r2SCAN+rVV10 run on BeSnSb2 (I-42d), element: Sn finished: range of ¹¹⁹Sn Mössbauer isomer shifts across sites = 0.00 mm/s, ¹¹⁹Sn QS = 0.08 mm/s